Simulation summary

monoclinic hafnium(IV) oxide (P2$_{1}$/c), substitutional nitrogen on the oxygen site adjacent to substitutional tin on the hafnium site, charge +2, spin 1/2, on the O site with 3 Hf at a mean 2.08 Å, about C1 symmetry, nucleus: O with 3 Hf at 2.05 to 2.15 Å, 2.6 Å from the atom with the most spin; PBEsol on HSE06 geometries; ¹⁷O hyperfine coupling (A$_{xx}$ + A$_{yy}$ + A$_{zz}$)/3 -4.75 MHz; anisotropic part b of the ¹⁷O hyperfine interaction (A∥ = a$_{iso}$ + 2b) -6.94 MHz; spin density integrated over the atom's Voronoi cell 0.046 electrons